DFT results

Q: What does r²SCAN+rVV10 give for Cl substituting for Cu at the coincidence interface of Al-terminated θ-CuAl2(001) with two sheets of graphene (one solute atom per 1.08 nm², matched at 3:20 surface cells, rotated by 15°, graphene strained by 3.5% and -0.4%) (remark: not checked against measurements; an idealized interface, with no sites tried inside the graphene; the solute relaxes over 1 Å off that site)?
A: The segregation energy from its most stable form, off the lattice sites beside an empty Cu site, in bulk CuAl2 (negative if bound) (most stable site) is -2.46 eV.